Calculations on orthorhombic ZnGaF5 (space group Immm, #71) with DFT (r2SCAN) yield a density of states effective mass for electrons of 0.46 m_0, a CB effective density of states at room temperature of 7.8e+18 per cm³, a mh* of 2.1 m_0, a DOS effective mass m*_DOS (holes) of 3.6 m_0, a hole effective density of states (Nv) at room temperature of 1.7e+20 per cm³ and an energy separation between the two highest valence bands of 0.53 eV.
With r2SCAN+rVV10, we obtain for monoclinic CsAuTe3 (space group C2/c, #15) an energy separation between the two highest valence bands of 0.28 eV.
With DFT (r2SCAN), we obtain for monoclinic Sc6AsP2S3 (space group C2/m, #12) an elastic shear modulus of 68.9 GPa, an elastic modulus of 168 GPa, a Poisson's ratio of 0.22, a ρ of 3.74 g/cm³, a B of 99.4 GPa and a universal anisotropy index (5G_V/GR + KV/KR − 6) of 0.35.
With DFT (r2SCAN), we obtain for orthorhombic Ta5Mn6Al (space group Immm, #71) a volume scaling exponent of the magnetic moment of 4.31 and a B of 230 GPa.
With DFT (r2SCAN), we obtain for Cs2Mg(H2P2O7)2·2H2O (space group P-1) a Cs 5p orbital occupancy per atom of 6.0, a normalized first moment of the occupied Cs 5p projected density of states about the VBM of -5.39 eV, a H 1s orbital occupancy per atom of 0.4, a normalized first moment of the occupied H 1s projected density of states about the VBM of -6.88 eV, a P 3p orbital occupancy per atom of 1.1 and a normalized first moment of the occupied P 3p projected density of states about the VBM of -5.10 eV.
Calculations on CaYIrAg (space group P4mm) with DFT (r2SCAN) yield a size of the spin moment per iridium atom with spin-orbit interaction included of 0.18 Bohr magnetons and a net spin magnetic moment including spin–orbit interaction of 0.15 μB per formula unit.
With DFT (r2SCAN), we obtain for tetragonal CrRh9Ir2 (space group P4/mmm, #123) a dNN(Cr–Rh) of 2.68 Å, a distance between nearest rhodium atoms of 2.68 Å and a dNN(Rh–Ir) of 2.69 Å.
With DFT (r2SCAN), we obtain for orthorhombic La2Co2SiC (space group Immm, #71) (remark: With all its spins parallel, the crystal lies 9.0 meV per spin above this order in r2SCAN, which is far less than in the model. So its spins don't follow the model, and none of these values can be relied on) an average spin moment per Co atom including induced moments of 0.61 Bohr magnetons.
With DFT (r2SCAN), we obtain for orthorhombic Y2ScCuAl3Ge2 (space group Amm2, #38) an electronic DOS at the Fermi energy of 0.40 per eV per atom.
With DFT (r2SCAN), we obtain for monoclinic BaLa2TeO7 (space group P21/c, #14) a hole mass along the b-axis of 5.2 m_0, a m* of holes at 7° from the normal to (001) of 5.3 m_0 and a mh* (7° from a) of 6.9 m_0.
Calculations on monoclinic Ag2CrF7 (space group C2/c, #15) with r2SCAN+U yield a band gap pressure coefficient of -2.4 meV/GPa, a calculated band gap volume deformation potential of 0.13 eV, a calculated logarithmic volume derivative of the minimum direct bandgap of 0.01 eV, a volume scaling exponent of the magnetic moment of 0.02 and a B of 54.5 GPa.
With DFT (r2SCAN), we obtain for orthorhombic K4Mg2PbSn (space group Amm2, #38) a K 3p orbital occupancy per atom of 6.0, a normalized first moment of the occupied K 3p projected density of states about the VBM of -15.26 eV, a Pb 6s orbital occupancy per atom of 1.8, a normalized first moment of the occupied Pb 6s projected density of states about the VBM of -8.04 eV, a Pb 6p orbital occupancy per atom of 4.0 and a normalized first moment of the occupied Pb 6p projected density of states about the VBM of -0.89 eV.
Calculations on trigonal V8Ga2C3N3 (space group P-3m1, #164) with DFT (r2SCAN) yield a largest sphere-integrated spin magnetic moment of 1.19 Bohr magnetons.
With r2SCAN+rVV10, we obtain for orthorhombic Rb2TeS (space group Pnma, #62) a Rb 4p orbital occupancy per atom of 6.0, a normalized first moment of the occupied Rb 4p projected density of states about the VBM of -11.10 eV, a Te 5s orbital occupancy per atom of 1.9, a normalized first moment of the occupied Te 5s projected density of states about the VBM of -9.86 eV, a Te 5p orbital occupancy per atom of 4.6 and a normalized first moment of the occupied Te 5p projected density of states about the VBM of -1.47 eV.
With DFT (r2SCAN), we obtain for CsP2AtO8 (space group C2/m) a Cs 5p orbital occupancy per atom of 6.0, a normalized first moment of the occupied Cs 5p projected density of states about the VBM of -5.35 eV, a P 3p orbital occupancy per atom of 1.1, a normalized first moment of the occupied P 3p projected density of states about the VBM of -4.90 eV, an At 6p orbital occupancy per atom of 1.9 and a normalized first moment of the occupied At 6p projected density of states about the VBM of -7.04 eV.
Calculations on orthorhombic CaAu2SnSe4 (space group I222, #23) with r2SCAN+rVV10 yield a convex hull distance ΔE_hull of 93 meV per atom, a cohesive energy per atom of 3.69 eV atom⁻¹, a ρ of 6.65 g/cm³ and a formation energy per atom including spin-orbit coupling of -0.666 eV atom⁻¹.
Calculations on tetragonal VMo5Ge2 (space group P-4m2, #115) with DFT (r2SCAN) yield an incompressibility of 245 GPa.
Calculations on monoclinic Tl3ErBi2S6 (space group C2/m, #12) with r2SCAN+rVV10 shifted to the HSE06 gap yield an index of refraction for b-polarized light (589 nm) of 3.77, a 589 nm refractive index for polarization 48° off the c-axis of 3.78 and a real part of the refractive index at 589 nm with the electric field 31° off the a axis of 3.81.
Calculations on Ce2AcUO8 (space group Pmmm) with r2SCAN+U shifted to the HSE06 gap yield a na(589 nm) of 2.38, an index of refraction for b-polarized light (589 nm) of 2.52 and a nc(589 nm) of 2.57.
With DFT (r2SCAN), we obtain for Fe3Pt5 (space group Ibam) a (ρλ)_max (worst transport axis) of 18.8 ×10⁻¹⁶ Ω m² and a spin polarization P of the electric current of 62 %.
With DFT (r2SCAN), we obtain for orthorhombic YPdPtAu (space group Pmmm, #47) an electric field gradient (EFG) Vzz at yttrium nuclei of -2.62 ×10²¹ V/m², an electric field gradient asymmetry η at the yttrium nucleus of 0.74, an electric field gradient (EFG) Vzz at palladium nuclei of -8.67 ×10²¹ V/m², an electric field gradient asymmetry η at the palladium nucleus of 0.19, a Pd quadrupolar coupling magnitude of 138 MHz and a frequency of the uppermost Pd NQR line of 41.2 MHz.
With DFT (r2SCAN), we obtain for Ru2WAl (space group Fm-3m) a Ru 4d projected DOS at the Fermi level (states/eV per Ru atom) of 0.88, a W 5d projected DOS at the Fermi level (states/eV per W atom) of 1.42 and an Al 3p projected DOS at the Fermi level (states/eV per Al atom) of 0.11.
Calculations on tetragonal Sc2CoIr (space group P4/mmm, #123) with DFT (r2SCAN) yield an incompressibility of 140 GPa.
With DFT (r2SCAN), we obtain for tetragonal BaNiSn2Ge (space group I4mm, #107) a real permittivity ε′ at 633 nm of -2.4 and an imaginary part of the dielectric function at 633 nm of 25.